{"formula": "BaCa3Pd", "sg": "Pm-3m", "case": "neutral B interstitial, 40-atom cell", "xc": "DFT-r2SCAN", "DOS near E_F (about ±0.4 eV) [states/eV per atom]": 0.841}
{"formula": "CuCeOS", "sg": "P4/nmm, No. 129", "case": "neutral O-site vacancy, periodic cell with 32 atoms", "xc": "DFT-PBEsol", "DOS near E_F (about ±0.4 eV) [states/eV per atom]": 1.755, "spin polarization near the Fermi level [%]": 72.39, "net spin magnetic moment per cell [μ_B]": 7.935, "largest local magnetic moment (spin contribution) [μ_B]": 0.788}
{"formula": "Ti2Ni3Si4", "sg": "P-3m1", "case": "Zr substituting for Ti, 1 in 8", "xc": "DFT-HSE06", "DOS near E_F (about ±0.4 eV) [states/eV per atom]": 0.296}
{"formula": "GaTa2C MAX phase", "case": "Mo-for-Ta substitution, 1/16 substitution", "xc": "DFT-HSE06", "DOS near E_F (about ±0.4 eV) [states/eV per atom]": 0.285}